DFT results

r2SCAN meta-GGA predicts that a Zn atom (neighbours O at 1.86, 1.93 and 1.94 Å; nearest metal Ga at 2.84 Å; 2.45 Å from the defect) at an O vacancy (charge +1; the missing O was bonded to 4 Zn; nearest metals Zn at 1.8 Å, Zn at 2.4 Å, Zn at 2.5 Å, Zn at 2.5 Å and Ga at 3.2 Å) in amorphous Ga-Zn-O with Ga:Zn = 1:2 (remark: a learned potential made the glass; this form is never the stable one in HSE06) has a net s spin on the atom (in its PAW sphere) of 0.005 electrons, a net p spin on the atom (in its PAW sphere) of 0.007 electrons and a net d spin on the atom (in its PAW sphere) of 0.005 electrons.
r2SCAN meta-GGA gives a Zn atom (neighbours O at 1.90, 2.01, 2.01 and 2.07 Å; nearest metal Zn at 2.96 Å; 4.96 Å from the defect) at an O vacancy (charge +1; the missing O was bonded to 2 In and 2 Zn; nearest metals Zn at 2.0 Å, In at 2.1 Å, In at 2.4 Å, Zn at 2.8 Å and In at 3.4 Å) in a-InGaZnO (In:Ga:Zn = 2:1:3) (remark: a learned potential made the glass; it may ionize in a larger cell; this form is never the stable one in HSE06) a net s spin on the atom (in its PAW sphere) of 0.005 electrons, a net p spin on the atom (in its PAW sphere) of 0.004 electrons and a net d spin on the atom (in its PAW sphere) of 0.000 electrons.
r2SCAN meta-GGA predicts that an In atom (neighbours O at 2.08, 2.09, 2.11 and 2.12 Å; H at 2.00 Å; nearest metal Zn at 3.13 Å; 2.0 Å from the defect) at an O vacancy holding two H (charge +1; as two H on metals; the missing O was bonded to 2 In and 1 Ga; nearest metals Ga at 1.7 Å, In at 2.0 Å, In at 2.4 Å, Ga at 3.3 Å and Zn at 3.9 Å) in low-density a-InGaZnO4 (ρ = 4.75 g/cm³) (remark: a learned potential made the glass; the structure isn't a minimum in HSE06; this form is never the stable one in HSE06) has a net s spin on the atom (in its PAW sphere) of -0.002 electrons, a net p spin on the atom (in its PAW sphere) of -0.002 electrons and a net d spin on the atom (in its PAW sphere) of 0.001 electrons.
r2SCAN meta-GGA predicts that an In atom (neighbours O at 2.09, 2.16, 2.23, 2.25, 2.26 and 2.28 Å; nearest metal Ga at 3.09 Å; 4.36 Å from the defect) at an O vacancy (charge +1; the missing O was bonded to 1 In and 2 Ga; nearest metals Ga at 1.9 Å, In at 2.6 Å, Ga at 2.8 Å, In at 3.2 Å and Ga at 3.5 Å) in amorphous In-Ga-Zn oxide (In:Ga:Zn = 2:3:1) (remark: a learned potential made the glass; it may ionize in a larger cell; this form is never the stable one in HSE06) has a net s spin on the atom (in its PAW sphere) of 0.006 electrons, a net p spin on the atom (in its PAW sphere) of 0.000 electrons and a net d spin on the atom (in its PAW sphere) of 0.000 electrons.
LAK on r2SCAN geometries predicts that an In atom (neighbours O at 2.06, 2.09, 2.09 and 2.10 Å; nearest metal Ga at 3.18 Å; 2.3 Å from the defect) at an O vacancy (charge +1; the missing O was bonded to 4 In; nearest metals In at 2.0 Å, In at 2.3 Å, In at 2.6 Å, In at 3.4 Å and In at 3.9 Å) in amorphous In-Ga-O with In:Ga = 3:1 (remark: a learned potential made the glass; it may ionize in a larger cell; this form is never the stable one in HSE06) has a net s spin on the atom (in its PAW sphere) of 0.018 electrons, a net p spin on the atom (in its PAW sphere) of 0.012 electrons and a net d spin on the atom (in its PAW sphere) of 0.006 electrons.
HSE06 on r2SCAN geometries gives an In atom (neighbours O at 2.08, 2.10, 2.17, 2.18 and 2.29 Å; nearest metal In at 3.20 Å; 2.25 Å from the defect) at an O vacancy (charge +1; the missing O was bonded to 3 In and 1 Ga; nearest metals Ga at 1.8 Å, In at 2.3 Å, In at 2.6 Å, In at 2.7 Å and In at 3.7 Å) in amorphous In-Ga-Zn oxide (In:Ga:Zn = 3:2:1) (remark: a learned potential made the glass; this form is never the stable one in HSE06) a net s spin on the atom (in its PAW sphere) of 0.021 electrons, a net p spin on the atom (in its PAW sphere) of 0.015 electrons and a net d spin on the atom (in its PAW sphere) of 0.006 electrons.
LAK on r2SCAN geometries gives an O atom (neighbours Ga at 1.81 Å (which has 5 O), Ga at 1.83 Å (3 O), Zn at 2.04 Å (5 O); 2.73 Å from the defect) at an O vacancy (charge +1; the missing O was bonded to 1 In and 2 Ga; nearest metals Ga at 1.6 Å, Ga at 2.0 Å, In at 2.5 Å, Zn at 3.4 Å and Zn at 3.5 Å) in a-InGaZnO (In:Ga:Zn = 2:1:2) (remark: a learned potential made the glass; the structure isn't a minimum in HSE06; it may ionize in a larger cell; this form is never the stable one in HSE06) a net s spin on the atom (in its PAW sphere) of 0.006 electrons and a net p spin on the atom (in its PAW sphere) of 0.054 electrons.
r2SCAN meta-GGA predicts that an In atom (neighbours O at 2.05, 2.13, 2.14 and 2.17 Å; H at 1.85 and 2.41 Å; nearest metal Zn at 3.17 Å; 1.85 Å from the defect) at an O vacancy holding two H (charge +1; as two H on metals; the missing O was bonded to 3 In and 1 Zn; nearest metals In at 2.2 Å, In at 2.2 Å, In at 2.5 Å, Zn at 2.6 Å and In at 3.3 Å) in amorphous In-Zn-O with In:Zn = 2:1 (remark: a learned potential made the glass; the structure isn't a minimum in HSE06; this form is never the stable one in HSE06) has a net s spin on the atom (in its PAW sphere) of -0.004 electrons, a net p spin on the atom (in its PAW sphere) of -0.003 electrons and a net d spin on the atom (in its PAW sphere) of 0.007 electrons.
LAK on r2SCAN geometries predicts that an In atom (neighbours O at 2.09, 2.11, 2.16, 2.20 and 2.21 Å; nearest metal In at 3.03 Å; 6.34 Å from the defect) at an O vacancy holding one H (charge 0; as H on metal; the missing O was bonded to 2 Ga and 1 Zn; nearest metals In at 1.9 Å, Zn at 2.2 Å, Ga at 2.7 Å, In at 3.0 Å and Ga at 3.1 Å) in a-InGaZnO (In:Ga:Zn = 1:1:2) (remark: a learned potential made the glass; it may ionize in a larger cell; this form is never the stable one in HSE06) has a net s spin on the atom (in its PAW sphere) of 0.002 electrons, a net p spin on the atom (in its PAW sphere) of 0.000 electrons and a net d spin on the atom (in its PAW sphere) of 0.000 electrons.
r2SCAN meta-GGA gives an O atom (neighbours Zn at 2.08 Å (which has 5 O), Zn at 2.09 Å (4 O), In at 2.12 Å (5 O), In at 2.12 Å (6 O); 2.42 Å from the defect) at interstitial H (charge 0; as H on metal; nearest metals Zn at 1.8 Å, Zn at 1.8 Å, Zn at 1.9 Å, Zn at 2.8 Å and In at 3.2 Å) in amorphous In-Zn-O with In:Zn = 1:2 (remark: a learned potential made the glass; this form is never the stable one in HSE06) a net s spin on the atom (in its PAW sphere) of 0.004 electrons and a net p spin on the atom (in its PAW sphere) of 0.073 electrons.
HSE06 on r2SCAN geometries predicts that a Zn atom (neighbours O at 1.90, 1.91 and 1.99 Å; H at 1.70 Å; nearest metal Zn at 2.78 Å; 1.7 Å from the defect) at an O vacancy holding two H (charge +1; as two H on metals; the missing O was bonded to 2 In and 2 Zn; nearest metals Zn at 1.8 Å, Zn at 2.4 Å, In at 2.5 Å, In at 2.6 Å and Zn at 2.7 Å) in amorphous In-Zn-O with In:Zn = 1:3 (remark: a learned potential made the glass; the structure isn't a minimum in HSE06; this form is never the stable one in HSE06) has a net s spin on the atom (in its PAW sphere) of -0.016 electrons, a net p spin on the atom (in its PAW sphere) of 0.014 electrons and a net d spin on the atom (in its PAW sphere) of 0.073 electrons.
LAK on r2SCAN geometries gives an In atom (neighbours O at 2.06, 2.10, 2.11, 2.13 and 2.20 Å; nearest metal In at 3.13 Å; 5.08 Å from the defect) at an O vacancy (charge +1; the missing O was bonded to 1 In, 1 Ga and 1 Zn; nearest metals Ga at 1.9 Å, Zn at 2.3 Å, In at 2.6 Å, Zn at 3.0 Å and In at 3.5 Å) in a-InGaZnO (In:Ga:Zn = 4:2:3) (remark: a learned potential made the glass; it may ionize in a larger cell; this form is never the stable one in HSE06) a net s spin on the atom (in its PAW sphere) of 0.002 electrons, a net p spin on the atom (in its PAW sphere) of 0.001 electrons and a net d spin on the atom (in its PAW sphere) of 0.000 electrons.